r2SCAN run on am-InGaZnO4, O atom (bonded to 1 Ga and 3 Zn at 1.89 to 2.17 Å), defect-free, melt-quenched sample 5 (remark: such values missed their lab check; a learned potential made the glass) finished: nuclear quadrupole coupling constant C_Q of ¹⁷O = 4.48 MHz, EFG asymmetry parameter η = 0.60